First-principles data

## amorphous indium gallium zinc oxide with an atomic ratio of In:Ga:Zn = 4:1:1, O atom (bonded to 2 In, 1 Ga and 1 Zn; 2.96 Å from the defect) at an O vacancy with one H 3.6 Å away (charge -1; as H on metal; the missing O was bonded to 2 In, 1 Ga and 1 Zn; the metals nearest to the vacant site are Zn at 1.8 Å, In at 1.8 Å, Zn at 2.5 Å, In at 2.7 Å and In at 3.5 Å)
DFT-r2SCAN results
remark: such values missed their lab check; a learned potential made the glass; it may ionize in a larger cell; metals trap two of the electrons, and in HSE06 such forms are almost never as stable as charge +1
quadrupole coupling C_Q of ¹⁷O: 2.54 MHz
field-gradient asymmetry η: 0.83

## In-Ga-O in the amorphous phase (In:Ga at. ratio 1:1), O atom (bonded to 3 Ga; 3.19 Å from the defect) at interstitial H (charge +1; as a hydroxyl; nearest metals Ga at 2.4 Å, Ga at 2.5 Å, Ga at 2.5 Å, Ga at 2.6 Å and In at 3.2 Å)
DFT-r2SCAN results
remark: such values missed their lab check; a learned potential made the glass
quadrupole coupling C_Q of ¹⁷O: 4.89 MHz
field-gradient asymmetry η: 0.43

## In-Ga-O in the amorphous phase (In:Ga at. ratio 1:5), O atom (bonded to 3 Ga; 3.24 Å from the defect) at an O vacancy holding one H (charge -1; as H on metal; the missing O was bonded to 1 In and 2 Ga; nearest metals Ga at 1.7 Å, In at 1.8 Å, Ga at 2.2 Å, Ga at 3.2 Å and Ga at 3.3 Å)
HSE06 on r2SCAN geometries results
remark: such values missed their lab check; a learned potential made the glass; metals trap two of the electrons, and in HSE06 such forms are almost never as stable as charge +1
quadrupole coupling C_Q of ¹⁷O: 5.01 MHz

## amorphous In2O3, O atom (neighbours In at 2.04 Å (which has 4 O), In at 2.10 Å (5 O), In at 2.10 Å (6 O); 2.86 Å from the defect) at an O vacancy holding one H (charge +1; as H on metal; the missing O was bonded to 4 In; nearest metals In at 2.0 Å, In at 2.3 Å, In at 2.4 Å, In at 2.8 Å and In at 4.0 Å)
DFT-r2SCAN results
remark: such values missed their lab check; a learned potential made the glass; the sign means little, as η is near 1
quadrupole coupling C_Q of ¹⁷O: -4.60 MHz
field-gradient asymmetry η: 0.93